Computed values

With r²SCAN, we obtain for CuRb3F5 in P4/mbm, No. 127 an E_hull of 39 meV per atom, an atomization energy per atom of 3.75 eV/atom and a calculated density of 4.02 g/cm³. Calculations on CuIrS2 in P21/m with r²SCAN yield an electron effective mass of 0.40 mₑ. With r²SCAN, we obtain for Ga3Pt4MgBa2 in P-4m2, No. 115 an electronic density of states at the Fermi level N(E_F) of 0.47 per eV per atom. With r²SCAN, we obtain for Ga12InAg6 in R-3m, No. 166 an average volume per atom of 18.8 Å^3/atom. With r²SCAN, we obtain for La2IrS5 in Pbam an Ir-projected spin moment magnitude from a calculation with spin-orbit coupling of 0.12 μB and a net spin moment μ_S from a spin-orbit calculation of 0.26 μB per formula unit. With r²SCAN, we obtain for YBiO3 in R-3 an average volume per atom of 15.5 Å^3/atom. With r²SCAN, we obtain for ZnAg3Y2 in Pmm2, No. 25 a single-crystal elastic constant C11 of 72.3 GPa, a single-crystal elastic constant C12 of 47.4 GPa, a single-crystal elastic constant C13 of 52.7 GPa, a single-crystal elastic constant C22 of 132 GPa, a single-crystal elastic constant C23 of 84.6 GPa and a single-crystal elastic constant C33 of 129 GPa. With r2SCAN+rVV10, we obtain for Sn3Ge2Te6 in R-3m, No. 166 a ħω_p of 2.83 eV, an rms band velocity at the Fermi level of 4.32 ×10⁵ m/s, a ρ_0 × λ of 29.7 ×10⁻¹⁶ Ω m², a smallest principal plasma frequency of 2.14 eV, a largest principal plasma frequency of 3.11 eV and an electrical resistivity times electron mean free path (ρ·λ) for transport along the best axis of 24.8 ×10⁻¹⁶ Ω m². Calculations on D023 ZnCu3 with r²SCAN yield a mean Bader effective charge Q_B of Cu of -0.08 e and a mean Bader effective charge Q_B of Zn of 0.24 e. With r²SCAN, we obtain for SnRuMg in Imma, No. 74 a R(450 nm) of 36 %, a R(550 nm) of 42 %, a R(633 nm) of 42 % and a R(650 nm) of 43 %. Calculations on GaNiTa4 in I422, No. 97 with r²SCAN yield a mean Bader effective charge Q_B of Ta of 0.62 e, a mean Bader effective charge Q_B of Ni of -1.38 e and a mean Bader effective charge Q_B of Ga of -1.11 e. Calculations on CuPt3B in C2/m, No. 12 with r²SCAN yield a ΔH_f of -0.24 eV/atom.